Computed values

Formula; Case; Theory; Remark; Result
a free-standing (001) film of 6 cation layers cut from tetragonal (P42/nmc) HfO2; indexed on a 3.6 × 3.6 × 5.2 Å cell, with 2 HCl taken up on each face per 25 Å² cell; HSE06 on r2SCAN+rVV10 geometries; "not checked against measurements; sensitive to the arrangement of H; the k-mesh can miss a band edge"; "ionisation potential averaged over the two faces 8.69 eV; depth of the conduction band minimum below the vacuum level, averaged over both faces 3.51 eV; calculated VBM–CBM gap (counting any surface states) 5.17 eV"
freestanding (-111)-oriented monoclinic ZrO2 (P21/c) thin film with a thickness of 5 cation layers; 1×2 cell, bare; r2SCAN+rVV10; "the same calculation in HSE06 missed its lab check; the k-mesh can miss a band edge"; ionisation energy from the bulk band edge (mean of both faces) 7.16 eV
substrate-free Hf0.5Zr0.5O2 film with a thickness of 6 cation layers, cut parallel to the (001) plane of the polar Pca21 crystal; polar axis c, Hf and Zr in alternate planes, with 1 × (F⁻ added on the positive face and H⁺ added on the negative face) per 26 Å² cell; HSE06 on r2SCAN+rVV10 geometries; "not checked against measurements; sensitive to the arrangement of H; the k-mesh can miss a band edge"; "ionization energy I at the face with positive polarization charge 7.16 eV; IP (P⁻ surface) 7.10 eV; electron affinity χ of the positively poled surface 2.27 eV; E_vac − E_CBM at the negative polar face 2.21 eV; calculated VBM–CBM gap (counting any surface states) 4.89 eV"